pristine Ir(111), surface Ir atom (bonded to 9 Ir, and to Ga of the adsorbate; level with the adsorbate-free surface's top heavy atom; one of 3 alike) beside reacted GaEt3 (split into C2H5Ga (on Ir) and 2 × C2H5 (on Ir)), coverage 0.98 per nm² by r2SCAN ΔSCF on r2SCAN+rVV10 geometries (remark: its lab check passed, but had no case like this; other products may be lower) => Ir 4f7/2 core-level binding energy relative to E_F (calibrated against one experimental peak) 60.29 eV, ΔE_B(Ir 4f7/2) relative to the substrate line -0.52 eV, initial-state contribution to the Ir 4f7/2 core-level shift relative to the substrate peak -0.58 eV, final-state component of the Ir 4f7/2 CLS (referenced to the substrate line) 0.06 eV